r2SCAN+rVV10 run on ordered Cd0.375Zn0.625Br2 (space group C2, monoclinic), temperature: 200 finished: fractional four-phonon contribution to the inverse lifetime of heat-carrying phonons at 200 K from Boltzmann transport theory at the r2SCAN level = 14.2 %, thermal-conductivity-weighted median phonon mean free path at 200 K from r2SCAN BTE calculations = 19.1 nm